First-principles data

PBEsol run on CeRu2CP (Cmcm) finished: ΔHf = -0.67 eV/atom
HSE06 run on MgZn2Al2 (I4/mmm), (100) surface, 9.7 Å film finished: work function Φ = 4.21 eV
r²SCAN run on chalcopyrite CuBSe2, S_Se center, 1 in 16 finished: lattice constant a = 5.271 Å, c-axis lattice parameter = 9.622 Å, average distance from the impurity site to the 2 nearest atoms = 1.960 Å, relative change in mean atomic volume = -1.124 %
HSE06 run on BaCuAlSi2 (1 0 0) surface (#119), 4.3 Å film (remark: doubtful: it includes the strain energy of another functional's geometry) finished: E_surf = 0.83 J m⁻²
r²SCAN run on CdZn3S2Se2 (P-4m2), neutral Zn vacancy (next to 4 Se), 32-atom cell, from the pure elements finished: E_form = 3.85 eV
optB86b-vdW run on HfRhAs (0 1 0) surface (#62), 7.8 Å film finished: calculated bandgap = 0.00 eV
PBEsol run on SrPtGe (0 0 1) surface (#198), 6.6 Å film finished: density of states N(E) averaged over approximately EF ± 0.2 eV = 0.512 states/eV per atom
r²SCAN+SOC run on Co2ZnGe (1 1 0) surface (#123), 4.0 Å film finished: density of states N(E) averaged over approximately EF ± 0.2 eV = 0.725 states/eV per atom, maximum spin magnetic moment on a single atom = 1.625 μB, maximum absolute local orbital moment = 0.080 μB
LDA run on Sc2Pd2Ag (#127) finished: density of states N(E) averaged over approximately EF ± 0.4 eV = 0.713 states/eV per atom
r²SCAN run on Ti6GeSi2 (10-10) surface (#189), 17.8 Å film finished: work function Φ = 3.97 eV
LDA run on Co4Ga3Ge (1 1 0) surface (#123), 4.0 Å film finished: density of states N(E) averaged over approximately EF ± 0.2 eV = 1.373 states/eV per atom, spin polarization around the Fermi energy = -35.05 %, maximum spin magnetic moment on a single atom = 0.549 μB
r²SCAN run on D022 VAl3 (I4/mmm), Ta substituting for Al (site 2 of 2), 1 in 27 finished: lattice constant a = 3.772 Å, c-axis lattice parameter = 8.229 Å, average distance from the impurity site to the 12 nearest atoms = 2.752 Å, relative change in mean atomic volume = 1.337 %
PBEsol run on AuInSn2 (#160) finished: lowest Γ-point phonon frequency excluding acoustic modes (imaginary reported as negative) = 71.93 cm^-1
SOGGA run on ScHf2Pt9 (#123), neutral V_Hf center, 24-atom cell finished: density of states N(E) averaged over approximately EF ± 0.4 eV = 0.633 states/eV per atom
r²SCAN+SOC run on BaPdGe3 (I4mm), (100) surface, 4.5 Å film finished: calculated bandgap = 0.00 eV
vdW-DF-cx run on Sn2HgBi2 (1 0 0) surface (#127), 12.9 Å film finished: E_surf = 0.46 J m⁻²
HSE06 run on BaSiO3 (#166) finished: ΔHf = -2.88 eV/atom [measured: BaSiO3 (P212121): formation enthalpy -1623.6 kJ/mol (298 K)]
HSE06 run on Fr2NaAsBr6 (1 1 0) surface (#225), 15.6 Å film finished: E_surf = 0.11 J m⁻²
HSE06 run on IrCu2Al9 (#123), neutral V_Ir center, 48-atom cell finished: density of states N(E) averaged over approximately EF ± 0.4 eV = 0.283 states/eV per atom
PBEsol run on Sn2Zr3Se8 (#12) (remark: doubtful: the gap is so narrow that the bands may be inverted) finished: hole conductivity effective mass (directional harmonic mean) = 0.337 m_0
HSE06 run on InGa3PAs3 (R3m) finished: calculated bandgap = 0.81 eV
r²SCAN+SOC run on ZrPd2Sb (#194) finished: density of states N(E) averaged over approximately EF ± 0.4 eV = 0.516 states/eV per atom
PBEsol run on CsBC4N4 (#15), Cd_B center, 1 in 4 finished: total spin moment ms of the cell = 1 μB, maximum spin magnetic moment on a single atom = 0.117 μB
HISS run on EuHBr (1 0 0) surface (#129), 4.1 Å film finished: electron affinity (EA) = 2.32 eV
HSE06 run on TiMo3Si2C6 (#156), Zr_Ti center, 1 in 4 finished: density of states N(E) averaged over approximately EF ± 0.4 eV = 0.270 states/eV per atom
HSE06 run on chalcopyrite CuGaSe2, Tl_Ga center, 10% Tl finished: calculated largest gap near EF = 1.191 eV, calculated HOMO-LUMO gap = 1.191 eV [measured: undoped CuGaSe2 (chalcopyrite, I-42d): band gap 1.66 eV]
mBJ run on ZrSnS2Se2 (Cc) finished: calculated largest gap near EF = 0.671 eV, calculated HOMO-LUMO gap = 0.671 eV
LDA (VWN) run on Ga2TeS (C2/m) finished: hole conductivity effective mass (directional harmonic mean) = 0.273 m_0
GFN1-xTB (tight binding) run on Bi4Te2S (#12) (remark: doubtful: it relaxed to a cell whose proportions differ from the given one's by over 8%) finished: mean atomic volume = 28.9 Å3/atom
optB86b-vdW run on RbTlI2 (#160), Cd_Tl center, 1 in 7 (remark: doubtful: it includes the strain energy of another functional's geometry) finished: substitution energy E_sub = 1.37 eV
rVV10 run on NbWV2S8 (P3m1), neutral S vacancy (site 6 of 8), 36-atom cell, from the pure elements finished: E_form = 1.32 eV
r²SCAN run on Co4ZnGa3 (R-3m), (11-20) surface, 10.0 Å film (remark: doubtful: the cells may be in different spin or electronic states, so their differences needn't come from the stated change) finished: work function Φ = 4.89 eV